| formula | symmetry | system | method | remark | result |
|---|---|---|---|---|---|
| NiAg2Zn3 | P4/mmm | - | GGA-PBEsol | - | softest optical mode frequency at q = 0 (negative if unstable) 75.94 cm-1 |
| CsCl-type CoSi | Pm-3m | -2.25% (001) biaxial strain | PET-OMat-S (machine-learned potential) | - | softest optical mode frequency at q = 0 (negative if unstable) 255.2 cm-1 |
| Cu₂S | C2/m | - | r2SCAN+D3(BJ) | doubtful | softest optical mode frequency at q = 0 (negative if unstable) -32.33 cm-1 |
| Cd₂Zn₃S₂Se₃ | Imm2 | uniaxial strain ∥ [010]: -0.75% | GGA-PBEsol | - | softest optical mode frequency at q = 0 (negative if unstable) 33.77 cm-1 |
| NaIH₆ | R-3m | - | r²SCAN | - | softest optical mode frequency at q = 0 (negative if unstable) -80.97 cm-1; mean electronic dielectric constant ε∞ 4.718; orientationally averaged refractive index in the long-wavelength limit 2.172 |
| LiSr₂AgO₄ | P4/mmm | - | MACE-MPA-0+D3(BJ) (machine-learned potential) | - | softest optical mode frequency at q = 0 (negative if unstable) 96.16 cm-1 |
| L21 MnFe2Ga | Fm-3m | - | HSE06 | not the ground state; doubtful | softest optical mode frequency at q = 0 (negative if unstable) -126.3 cm-1 |
| Zr₂TiS₃H₃Br₃ | Cm | - | rVV10 | - | softest optical mode frequency at q = 0 (negative if unstable) 119.5 cm-1 |
| CsAuMgTe2 | Cmme | +1.5% biaxial strain in the (010) plane | GGA-PBEsol | - | softest optical mode frequency at q = 0 (negative if unstable) -26.14 cm-1 |
| AlB₄N₃P₂ | Imm2 | - | GFN1-xTB (tight binding) | - | softest optical mode frequency at q = 0 (negative if unstable) 150.0 cm-1 |
| Ba₂Ni₂SnSbGe₄ | Amm2 | with the lattice vectors of Ba₂Pt₂SnSbGe₄ | GGA-PBEsol | - | softest optical mode frequency at q = 0 (negative if unstable) 61.92 cm-1 |
| beta-MoB | Cmcm | +3.6% biaxial strain in the (100) plane | rev-vdW-DF2 | - | softest optical mode frequency at q = 0 (negative if unstable) 174.7 cm-1 |
| Sc₂MnOs₂Sn | P-3m1 | - | r²SCAN | - | softest optical mode frequency at q = 0 (negative if unstable) 95.90 cm-1 |
| InGa₃P₂As₂ | R3m | sheared by +2.25% between the [0001] and [1-100] axes | GGA-PBEsol | - | softest optical mode frequency at q = 0 (negative if unstable) 39.90 cm-1 |
| Ta₂V₄CN₂ | C2 | - | GGA-PBEsol | - | softest optical mode frequency at q = 0 (negative if unstable) 137.4 cm-1; electron-phonon coupling parameter 0.330; conduction-electron mean free path at room temperature 5.086 nm |
| CaSrGe | F-43m | - | PET-OMat-S (machine-learned potential) | - | softest optical mode frequency at q = 0 (negative if unstable) 131.6 cm-1; Tr(κL)/3 at room temperature 2.561 W/(m·K); average κL at room temperature (isotopically pure) 2.585 W/(m·K) |
| AgCNS | R3m | uniaxial strain ∥ [1-100]: +1% | r²SCAN | - | softest optical mode frequency at q = 0 (negative if unstable) 50.85 cm-1; mean electronic dielectric constant ε∞ 3.355; orientationally averaged refractive index in the long-wavelength limit 1.832 |
| Sr₄CdCuP₂As₂ | Pm | - | HSE06 | - | softest optical mode frequency at q = 0 (negative if unstable) 49.07 cm-1 |
| InAlO₃ | R3m | - | LDA | - | softest optical mode frequency at q = 0 (negative if unstable) 183.4 cm-1 |
| Ge₃Ga₃Sb₃SeS₂ | P31m | ε = +2% along [11-20], all other strain components zero | HSE06+D3(BJ) | - | softest optical mode frequency at q = 0 (negative if unstable) 56.01 cm-1 |
| TaNiSi | F-43m | at 20 gigapascals | GGA-PBEsol | - | softest optical mode frequency at q = 0 (negative if unstable) 278.9 cm-1; conduction-electron mean free path at room temperature 1.908 nm |
| HfSnO₄ | P2₁/c | - | GGA-PBEsol | - | softest optical mode frequency at q = 0 (negative if unstable) 83.53 cm-1 |
| AuCu₂VSe₄ | P-42m | - | PET-OMAD-S (machine-learned potential) | - | softest optical mode frequency at q = 0 (negative if unstable) 47.24 cm-1 |
| 211 MAX phase V₂AlC | - | ε = +4.5% along [1-100], all other strain components zero | PET-MAD-S 1.6 (machine-learned potential) | - | softest optical mode frequency at q = 0 (negative if unstable) 98.99 cm-1 |